Calculated properties

| Formula | Space group | Case | Method | Result |
|---|---|---|---|---|
| Sr3Cu2(CN2)N2 | P-4m2 | - | r2SCAN meta-GGA | volume 16.5 Å³ per atom |
| monoclinic Bi2AgRbO4 | C2/m, no. 12 | - | r2SCAN meta-GGA | energy of formation -1.13 eV per atom |
| orthorhombic Ir15Mo3Li2 | Cmcm, no. 63 | no spin | r2SCAN meta-GGA | energy of formation -0.25 eV per atom |
| tetragonal Cd2La2SrH2 | I4/mmm, no. 139 | - | DFT-LDA | density 6.19 g/cm³; states at Fermi level 0.62 per eV per atom |
| rhombohedral copper indium phosphorus selenide | R3, no. 146 | - | a calculation of effective masses (r2SCAN on HSE06+D3's structure, without spin-orbit coupling) | hole mass in the lightest direction 0.76 mₑ; hole mass in the heaviest direction 8.17 mₑ; holes' distance to the next band at their edge 0.06 eV; electrons' least distance to the next band, among the states near their edge 0.84 eV; holes' least distance to the next band, among the states near their edge 0.00 eV |
| cubic Tl2SeCl6 | Fm-3m, no. 225 | - | HSE06 hybrid DFT | theoretical band gap 3.05 eV |
| tetragonal AcTlTe2 | P4/mmm, no. 123 | - | r2SCAN+rVV10 | net moment 0.00 μB per atom |
| orthorhombic bismuth orthoarsenate | Pmn21, no. 31 | - | DD-r2SCANH with spin-orbit coupling | theoretical band gap 4.37 eV |